First-principles data

MACE-MPA-0+D3(BJ) (machine-learned potential) gives Mg2CdZnO4 [No. 156] an isotropic shear modulus μ (Hill approximation) of 33.85 GPa, a VRH Young's modulus of 92.43 GPa, a second-order elastic constant C11 of 160.2 GPa, a second-order elastic constant C12 of 90.56 GPa, a second-order elastic constant C13 of 86.20 GPa and a second-order elastic constant C33 of 185.7 GPa.